Calculated properties

Calculations on the etch step *PtCl + *Cl → PtCl2(g) (the Pt is an adatom, and takes Cl from the terrace) on Pt(111) at a terrace loading of 3.7 Cl/nm² (cell area 1.07 nm²) with r2SCAN+rVV10 (remark: its electronic state is in doubt; the saddle may be that of another motion) yield an interatomic Pt-Cl distance in the activated complex (bond made by the reaction) of 3.31 Å, a Pt–Cl separation at the saddle point (shortest of 3 bonds broken in the reaction) of 2.70 Å, a Pt–Cl separation at the saddle point (longest of 3 bonds broken in the reaction) of 4.97 Å and a lower bound on the imaginary frequency of the transition state of 73 1/cm.